crystal & symmetry & system & method & remark & result \\
\hline
Al4AsSbBi2 & P2/m, no. 10 & - & N12 & - & calculated band gap 0.00 eV \\
Bi2S2Se & R-3m, no. 166 & +1.6% [1-100] uniaxial strain, lateral dimensions fixed & r2SCAN+D3(BJ) & - & energy relative to the unstrained cell 1.911 meV/atom; uniaxial stress, positive in tension 1.395 GPa \\
Cd5SSeTe3 & R3m, no. 160 & - & DFT (PBEsol) & - & lowest optical phonon at the zone centre (negative if imaginary) 20.67 cm⁻¹ \\
NbTaMg4N6 & C2, no. 5 & - & PET-OMAD-S (machine-learned potential) & - & formation energy -1.17 eV per atom \\
ordered HgSe0.4Te0.6 & R3m, no. 160 & - & r2SCAN meta-GGA & - & volume 33.1 Å³ per atom \\
SnPbS3 & C2/m, no. 12 & - & r2SCAN meta-GGA & - & formation energy -0.47 eV per atom \\
ordered Hg0.5Zn0.5S & Pmn2_1, no. 31 & - & optPBE-vdW & - & volume 23.6 Å³ per atom \\
Cu2BaP4 & I4/mmm, no. 139 & - & DFT (PBEsol) & - & lowest optical phonon at the zone centre (negative if imaginary) 71.94 cm⁻¹; resistivity from phonons at 300 K (in the basal plane) 59.88 μΩ cm; resistivity from phonons at 300 K (along c) 95.69 μΩ cm; electron-phonon coupling constant λ 0.535; electrons' mean free path at 300 K 7.439 nm \\
half-Heusler PdYSb & - & biaxially strained by -2.4% in the (001) plane & optB86b-vdW & - & energy relative to the unstrained cell 14.08 meV/atom; mean in-plane stress, positive in tension -4.086 GPa \\
YInS2 & R-3m & - & r2SCAN meta-GGA & - & volume 25.7 Å³ per atom \\
TiHfOS & P6_3mc, no. 186 & - & DFT (PBEsol) & - & volume 12.8 Å³ per atom \\
In2BiSbTe6 & Pm, no. 6 & biaxially strained by -1.5% in the (001) plane & HSE06+D3(BJ) & - & calculated band gap 0.31 eV \\
Ni4InAl3 & P4/mmm & - & DFT-LDA & - & formation energy -0.57 eV per atom \\
Ti2NbV2Fe & C2/m & -3% biaxial strain in the (100) plane & PET-OMat-S (machine-learned potential) & without LO-TO splitting & highest zone-center phonon 396 cm⁻¹ \\
ZnPtY2 & Amm2, no. 38 & - & PET-OMAD-S (machine-learned potential) & - & lowest optical phonon at the zone centre (negative if imaginary) 96.13 cm⁻¹ \\
AuAg2Pd6Mg3 & C2/m, no. 12 & biaxially strained by -0.8% in the (001) plane & DFT (PBEsol) & - & density of states within about 0.4 eV of the Fermi level 0.424 states/eV per atom; energy relative to the unstrained cell 1.736 meV/atom; mean in-plane stress, positive in tension -2.249 GPa \\